Calculations on bilayer InSe with r2SCAN+rVV10 (remark: this method failed a lab check: work of separation) yield a work of separation of 0.241 J/m².
With r2SCAN+rVV10, we obtain for P63/mmc Hf(0001) on P3121 BaZnO2(0001) (remark: this method failed a lab check: work of separation) a work of separation of 3.28 J/m².
Calculations on P4/nmm BaZrN2(001) on Pm-3m Ca3SnO(100) with r2SCAN+rVV10 yield a work of separation of 1.11 J/m², a shortest distance across of 2.31 Å and an interface dipole of -1.14 eV.
With r2SCAN+rVV10, we obtain for a Ge(110) [Fd-3m]/CdSiAs2(110) [I-42d] junction a work of separation of 1.90 J/m², a shortest distance across of 2.42 Å and an interface dipole of 0.24 eV.
With r2SCAN+rVV10, we obtain for a ZrB2(10-11) [P6/mmm]/Au(100) [Fm-3m] junction a work of separation of 3.03 J/m², a shortest distance across of 2.15 Å and a contact potential of -0.97 eV.
With r2SCAN+rVV10, we obtain for a Bi12GeO20(100) [I23]/GaN(100) [F-43m] junction a work of separation of 2.93 J/m², a shortest distance across of 1.84 Å and an interface dipole of -4.00 eV.
Calculations on an YOF(0001) [R-3m]/TeO3(0001) [R-3c] junction with r2SCAN+rVV10 yield a work of separation of 0.63 J/m², a shortest distance across of 1.90 Å and an interface dipole of -1.34 eV.
With r2SCAN+rVV10, we obtain for an YPt2(110) [Fd-3m]/TbHg(110) [Pm-3m] junction a work of separation of 3.14 J/m², a shortest distance across of 2.72 Å and a contact potential of 0.85 eV.
Calculations on P-4m2 CdZnTe2(100) [zincblende (110)] on Pnma YF3(010) with r2SCAN+rVV10 yield a work of separation of 0.32 J/m², a shortest distance across of 2.59 Å and an interface dipole of 0.09 eV.
With r2SCAN+rVV10, we obtain for R-3m RbHoO2(10-14) on P42/mnm GeO2(110) a work of separation of 1.22 J/m², a shortest distance across of 1.76 Å and an interface dipole of -3.42 eV.
Calculations on an As(0001) [R-3m]/V3Sn(100) [Pm-3n] junction with r2SCAN+rVV10 yield a work of separation of 2.18 J/m², a shortest distance across of 2.41 Å and a contact potential of 0.77 eV.
With r2SCAN+rVV10, we obtain for an YSi2(001) [I4_1/amd]/Sr3As4(110) [Fdd2] junction (remark: this method failed a lab check: work of separation) a work of separation of 1.03 J/m².
Calculations on Cu(001) on top of quartz-type SiO2(0001) with r2SCAN+rVV10 (remark: this method failed a lab check: a work of adhesion's change between two substrates) yield a work of separation of 0.33 J/m², a work of adhesion (at most twice the metal's surface energy) of 0.33 J/m² and a contact angle of 147 degrees. Experiment gives Cu on SiO2 a work of adhesion of 0.474 J/m² (1423 K, liquid metal, in high vacuum, sessile drop).
Calculations on a Bi4Si3O12(110) [I-43d]/In2O3(110) [Ia-3] junction with r2SCAN+rVV10 yield a work of separation of 1.27 J/m², a shortest distance across of 2.07 Å and an interface dipole of 0.88 eV.
With r2SCAN+rVV10, we obtain for V(110) on top of NaF(001) (remark: this method failed a lab check: a work of adhesion's change between two substrates) a work of separation of 0.47 J/m², a work of adhesion (at most twice the metal's surface energy) of 0.47 J/m² and a contact angle of 147 degrees.
Calculations on a NiSi(001) [Pnma]/La2SiO5(10-1) [P2_1/c] junction with r2SCAN+rVV10 (remark: this method failed a lab check: work of separation) yield a work of separation of 1.27 J/m².
Calculations on a ZnPdF6(01-12) [R-3]/BN(110) [F-43m] junction with r2SCAN+rVV10 yield a work of separation of 1.54 J/m², a shortest distance across of 1.41 Å and an interface dipole of 0.96 eV.
Calculations on F-43m CdSe(110) on P-3m1 MgCl2(0001) with r2SCAN+rVV10 yield a work of separation of 0.14 J/m², a shortest distance across of 3.46 Å and an interface dipole of 0.11 eV.
Calculations on a BaSnO3(110) [Pm-3m]/LaScO3(001) [Pnma] junction with r2SCAN+rVV10 yield a work of separation of 3.24 J/m², a shortest distance across of 2.03 Å and an interface dipole of 0.16 eV.
Calculations on Rh(001) on top of CaWO4(001) with r2SCAN+rVV10 (remark: this method failed a lab check: a work of adhesion's change between two substrates) yield a work of separation of 1.01 J/m², a work of adhesion (at most twice the metal's surface energy) of 1.01 J/m² and a contact angle of 132 degrees.
With r2SCAN+rVV10, we obtain for a RuAl(100) [Pm-3m]/AgIn5Se8(001) [P-42m] junction (remark: this method failed a lab check: work of separation) a work of separation of 2.95 J/m².
Calculations on P42/mnm TaO2(100) on Pnma Cr3C(010) with r2SCAN+rVV10 yield a work of separation of 3.08 J/m², a shortest distance across of 1.81 Å and a contact potential of -0.23 eV.
With r2SCAN+rVV10, we obtain for a CaTi2O4(001) [Cmcm]/HfO2(110) [Pca2_1] junction (remark: this method failed a lab check: work of separation) a work of separation of 1.91 J/m².
With r2SCAN+rVV10, we obtain for an YSi2(001) [I4_1/amd]/Mo2B(001) [I4/mcm] junction a work of separation of 5.21 J/m², a shortest distance across of 2.53 Å and a contact potential of -0.44 eV.
Calculations on a SrSn(010) [Cmcm]/SiC(110) [F-43m] junction with r2SCAN+rVV10 (remark: this method failed a lab check: work of separation) yield a work of separation of 1.58 J/m².
With r2SCAN+rVV10, we obtain for Pd(111) on top of MoC(10−11) a work of separation of 4.10 J/m², a work of adhesion (at most twice the metal's surface energy) of 3.78 J/m², a contact angle of 0 degrees and a spacing of 2.12 Å.
Calculations on I4/mmm Bi2O2Se(103) on C2/c Ba2ZnO3(001) with r2SCAN+rVV10 yield a work of separation of 0.98 J/m², a shortest distance across of 2.12 Å and an interface dipole of 1.58 eV.
Calculations on Pb(111) on top of Ti-ended Ti2AlC(0001) with r2SCAN+rVV10 yield a work of separation of 2.76 J/m², a work of adhesion (at most twice the metal's surface energy) of 0.93 J/m², a contact angle of 0 degrees and a spacing of 2.47 Å.
Calculations on a CaCl2(100) [Pnnm]/CuAlO2(01-12) [R-3m] junction with r2SCAN+rVV10 yield a work of separation of 0.48 J/m², a shortest distance across of 2.32 Å and an interface dipole of 1.09 eV.
Calculations on a Pt(100) [Fm-3m]/SnO(001) [P4/nmm] junction with r2SCAN+rVV10 (remark: this method failed a lab check: work of separation) yield a work of separation of 2.86 J/m².
With r2SCAN+rVV10, we obtain for a MgI2(0001) [P-3m1]/Sc4C3(110) [I-43d] junction a work of separation of 0.43 J/m², a shortest distance across of 3.04 Å and an interface dipole of 0.23 eV.
Calculations on a ThS2(001) [Pnma]/HgCdO2(100) [C2/m] junction with r2SCAN+rVV10 yield a work of separation of 0.89 J/m², a shortest distance across of 2.08 Å and an interface dipole of -0.30 eV.